Calculated properties

1. Ru adatom on pseudomorphic 2 ML Co/Rh(111): transition-state theory on r2SCAN+rVV10 with PBEsol's prefactor (remark: not checked against measurements; the search for paths was incomplete; a lower site may have been missed; it's partly embedded in the top layer; functionals disagree on its spin; the added element's arrangement is assumed) single-path hopping rate in the most favorable direction at 25 °C 910000 s⁻¹, single-path hopping rate in the most favorable direction at 100 °C 1.9e+07 s⁻¹, single-path hopping rate in the most favorable direction at 250 °C 6.4e+08 s⁻¹, single-path hopping rate in the most favorable direction at 400 °C 4.4e+09 s⁻¹